DFT results

With r2SCAN+rVV10, we obtain for tetragonal (P42/nmc) HfO2:Mn with Mn at a cation-site fraction of 3.12% and compensating V_O at an O-site fraction of 1.56% (stress-free, one quasi-random Hf31MnO63 cell) a Mn effective coordination number of 4.9, a mean bond distance of Mn to its bonded neighbours of 2.138 Å, a Hf effective coordination number of 6.6, a mean bond distance of Hf to its bonded neighbours of 2.132 Å, an O effective coordination number of 3.3 and a mean bond distance of O to its bonded neighbours of 2.133 Å.